- Rh3Zn2In (space group P4/mmm): HSE06 calculated band gap 0.0 eV
- stannite Cu2HgSiTe4 (space group I-42m), at 1 GPa: evGW@r2SCAN calculated smallest direct gap 0.625 eV
- Gd₂Au₂In (space group #127): HSEsol volume 23 Å³/atom
- ZrSHCl (space group R3m): HSE06+D3(BJ) mean electron mass 0.86 m_e